With rev-vdW-DF2, we obtain for Ni(iPr-dad)2 adsorbed on Ni/Si-terminated NiSi(111) precovered with 2.6 H per nm² (1.54 nm² cell, iPr-dad: 1,4-diisopropyl-1,4-diazabutadiene) a longest C-C bond length within the adsorbate of 1.53 Å, a longest Ni-N bond length within the adsorbate of 1.89 Å and a longest C-N bond length within the adsorbate of 1.47 Å. With r2SCAN+rVV10, we obtain for Hf0.5Zr0.5O2 (polar orthorhombic, No. 29) doped with Sr and Ta on 6.25% and 12.5% of the cation sites respectively (stress-free, one quasi-random Hf13Zr13Ta4Sr2O64 cell, uniform polarization reversal with oxygen crossing the cation planes, through Pbcm) (remark: this method missed its lab check; real films switch at far lower fields) an intrinsic coercive field from the path's steepest slope (forward) of 14.0 MV/cm and an intrinsic coercive field from the path's steepest slope (backward) of 15.4 MV/cm. Calculations on a Ga atom (bonded to 3 N at 1.99 to 2.12 Å and 1 Al at 2.76 Å; 1.8 Å from the defect's centre; 3.3 Å into the Al0.25Ga0.75N from the interface at the Ga face (0001) of Al0.25Ga0.75N) at an N vacancy (charge -1; 4.0 Å into the Al0.25Ga0.75N from the interface at the Ga face (0001) of Al0.25Ga0.75N) in a stack of Al2O3/Al0.25Ga0.75N(0001) with hybrid DFT (HSE06) (remark: one small model of the interface; the glass has partly ordered) yield an intrinsic-atomic-orbital (IAO) charge of Ga (ground state) of 0.44 e. Calculations on the band of the symmetric C-H stretch of CH3 bonded to C (mixed with the antisymmetric C-H stretch of CH3 bonded to N; one mode per cell) at the reacting site before the step O-Hf(NEtMe)(OH)2* + H2O → O-Hf(OH)3* + HNEtMe (earlier: Hf(NEtMe)4 binds at O-H and loses NEtMe as HNEtMe, then H2O replaces the grafted group's NEtMe with OH, releasing HNEtMe (twice)) on hydroxylated (101) face of α-cristobalite SiO2 with 4.9 OH nm⁻² present as single silanols (1.6 nm² cell) with DFT (PBEsol) (remark: such values missed their lab check in r2SCAN+rVV10) yield a harmonic wavenumber of 2954 cm-1. Calculations on wurtzite AlN alloyed with Ca and Zr at 16.7% and 16.7% of the cation sites, respectively ((0001) film at -2% biaxial strain, one quasi-random Al32Ca8Zr8N48 cell, uniform polarization reversal through the layered hexagonal structure) with DFT (PBEsol) (remark: the same calculation in r2SCAN+rVV10 missed its lab check; real films switch at far lower fields) yield an intrinsic coercive field from the path's steepest slope (forward) of 32.8 MV/cm and an intrinsic coercive field from the path's steepest slope (backward) of 33.4 MV/cm. Calculations on the Sc_Si-O_i complex in 4H-silicon carbide (4H polytype, charge +1, spin 1, on the quasi-cubic site of Si, about C1 symmetry, nucleus: C with 3 Si at 1.82 to 1.85 Å and 1 Sc at 2.08 Å, 3.58 Å from the atom with the most spin) with r2SCAN on HSE06 geometries (remark: the ground state is unsure; in a test radical the isotropic part was over 25% off the all-electron value) yield an isotropic ¹³C hyperfine coupling a of 7.42 MHz and an axial ¹³C hyperfine coupling b (A∥ = a + 2b) of 6.50 MHz. Calculations on WF5(NiPr2)⁻(g) → WF4(NiPr2)(g) + F⁻(g) with ωB97M-V//ωB97X-D3(BJ) (remark: not checked against measurements) yield a dissociation energy at 0 K of 3.69 eV. Calculations on an H atom (of a hydroxyl; nearest O at 0.991 and 1.77 Å; its O has Ga at 2.05 Å (which has 6 O), In at 2.26 Å (5 O), In at 2.34 Å (6 O)) at interstitial H (charge +1; as a hydroxyl; nearest metals Ga at 2.7 Å, In at 2.7 Å, In at 2.8 Å, In at 2.9 Å and In at 3.0 Å) in amorphous InGaZnO_x (In/Ga/Zn molar ratio 4/1/1) with DFT (r2SCAN) (remark: such values missed their lab check, which had only other elements; a learned potential made the glass; includes a lasting rearrangement of the glass) yield a quadrupole coupling C_Q of ²H of 0.219 MHz and a field-gradient asymmetry η of 0.05. With r2SCAN+rVV10//rev-vdW-DF2, we obtain for the reaction CCC* → C2* + C* on Al/Cu-terminated η2-CuAl(001) (axes b < c < a) (remark: not checked against measurements) a reaction energy (each species adsorbed separately) of -0.11 eV. Calculations on the fourth transition state in the aqueous cleavage of the B-N bond of B(NH2)2-NHB(NH2)2 (a cluster model of boron nitride) by acid hydrolysis with H3O⁺ (3 further explicit waters, etchant at 1 mol/L, associative path; at this point: H transfer) with ωB97M-V/SMD//B3LYP-D4 yield a B-N Wiberg bond order (bond to the leaving group) of 0.75, an intrinsic atomic orbital charge on the central B of 0.83 e and an intrinsic atomic orbital charge on the leaving N of -0.78 e. Calculations on a free-standing (101) film of 6 cation layers cut from tetragonal (P42/nmc) Hf0.5Zr0.5O2 (indexed on a 3.6 × 3.6 × 5.2 Å cell, Hf and Zr in alternate planes, with 2 H2O taken up on each face, doped with 1 Ti for Hf per 45 Å² cell, dopants in the second cation layer at the face with the higher vacuum level before doping) with r2SCAN+rVV10 (remark: not checked against measurements) yield a solution energy (taking up rutile TiO2 and giving off monoclinic HfO2) of 0.006 eV per Ti. Calculations on interstitial F at the core of the 30° Shockley partial dislocation with Ga core atoms in GaSb (gallium antimonide) (F-43m) (Burgers vector 1/6⟨112⟩, line along ⟨110⟩, glide plane (111), core structure: glide set, with its core atoms paired along the line, one defect per 17.3 Å of line) with HSE06 on r2SCAN geometries (remark: the same calculation in r2SCAN missed its lab check in Si; includes the potential of a charged line, which depends on the cell; an electronic state is unsure) yield a binding energy to the dislocation (positive if they attract, Fermi level 0.1 eV above the valence band) of 1.88 eV and a binding energy to the dislocation (positive if they attract, Fermi level 0.69 eV above the valence band) of 0.78 eV. Calculations on a Cr_i center in V2AlC (vanadium aluminum carbide) (P63/mmc) with RPBE on r2SCAN geometries yield a magnetic moment of Cr of 0.44 μB. Calculations on monoclinic P21/c Hf0.5Zr0.5O2 doped with 6.25% Sn on the cation sites (clamped to the polar phase's (111) plane at -2% biaxial strain, in its own lowest orientation, one quasi-random Hf15Zr15Sn2O64 cell) with DFT (PBEsol) (remark: not checked against measurements; the monoclinic phase is strongly distorted) yield a theoretical band gap (counting any defect levels) of 4.0 eV. Calculations on Mn diffusion along the Σ11 (113)[1-10] symmetric tilt grain boundary in fcc Ir with DFT (PBEsol) (remark: the same calculation in r2SCAN missed its lab check) yield an energy of the substitutional Mn above the most stable state of Mn there of 0.00 eV and an energy of the pair of substitutional Mn and a vacancy on Ir sites above the most stable state of Mn there of 1.71 eV. Calculations on polar orthorhombic (Pca21) ZrO2 with Se on 3.12% of the anion sites (stress-free, Zr32O62Se2 cell, single domain, axis 1 the long one and 3 along the polarization as counted from fluorite) with r2SCAN+rVV10 (remark: not checked against measurements) yield an elastic constant C44 of 55 GPa, an elastic constant C55 of 86 GPa and an elastic constant C66 of 120 GPa.